Calculated properties

| formula | space group | case | theory | density of states within about 0.4 eV of the Fermi energy [states/eV per atom] |
|---|---|---|---|---|
| HfPtGa6 | R-3m | neutral Hf interstitial, 32-atom cell | r2SCAN-L | 0.339 |
| Mn5 Si1 | P-62m | neutral Si on the Mn site (next to 10 Mn and 2 Si), 36-atom cell | DFT (LDA) | 1.071 |
| Au3Zn5Cu3 | Cm | - | optPBE-vdW | 0.261 |
| Au6 Cu5 In1 | P2/m | - | DFT (r2SCAN) | 0.284 |
| Ba2 Cu1 Ga3 Ge4 | C222 | - | SG4 | 0.322 |
| Mo1 Re1 S3 Te1 | Pm | neutral Li at an interstitial site, 24-atom cell | r2SCAN+SOC | 0.384 |
| gamma-Nb$_4$N$_3$ | I4/mmm | Pb incorporated on the Nb sublattice (5-fold site), 25% Pb | DFT-PBEsol | 0.363 |
| CoAgAl2 | I-4m2 | Ni substituting for Co, 1 in 9 | SOGGA | 0.432 |